Calculated properties

Task: estimate the r2SCAN+rVV10 result for C (carbon) (P63/mmc, hexagonal) (graphitic structure, in shear on (10-10) along [-12-10], other stresses relaxed).
Answer: gap between the layers (at 0% shear strain) 3.333 Å